Computed values

| Formula | Space group | experiment | Functional | Result |
|---|---|---|---|---|
| ZnBeTe2 | I-42d | - | r²SCAN+rVV10 | volumetric mass density 5.43 g/cc; formation energy with respect to competing phases 5 meV/atom; cohesion energy 3.12 eV atom⁻¹ |
| Y5Sb4Te | Immm | - | r²SCAN | volumetric mass density 5.90 g/cc; formation energy with respect to competing phases 4 meV/atom; cohesion energy 4.77 eV atom⁻¹; density of states at the Fermi level 0.21 per eV per atom |
| Zr24W7N48Te | Cm | - | r²SCAN | volumetric mass density 7.08 g/cc; formation energy with respect to competing phases 42 meV/atom; cohesion energy 6.65 eV atom⁻¹ |
| La2ZnBi4 | P-4m2 | - | r²SCAN | volumetric mass density 9.03 g/cc; formation energy with respect to competing phases -6 meV/atom; cohesion energy 3.40 eV atom⁻¹; density of states at the Fermi level 0.31 per eV per atom |
| Ta2As4O15 | P2_1, No. 4 | - | r²SCAN | volumetric mass density 4.65 g/cc; formation energy with respect to competing phases 106 meV/atom; cohesion energy 5.11 eV atom⁻¹ |
| Ni5Ba2Ge4 | C2/m, No. 12 | - | r²SCAN+rVV10 | volumetric mass density 6.88 g/cc; formation energy with respect to competing phases 1 meV/atom; cohesion energy 4.60 eV atom⁻¹; density of states at the Fermi level 0.61 per eV per atom |
| hexagonal Li2O2 | P63/mmc | density 2.31 g/cm³ (hexagonal, 298 K) | r²SCAN | volumetric mass density 2.39 g/cc; formation energy with respect to competing phases -38 meV/atom; cohesion energy 3.72 eV atom⁻¹ |
| Ni2MgSi2 | I4/mmm, No. 139 | - | r²SCAN | volumetric mass density 4.75 g/cc; formation energy with respect to competing phases 52 meV/atom; cohesion energy 4.47 eV atom⁻¹; density of states at the Fermi level 0.47 per eV per atom |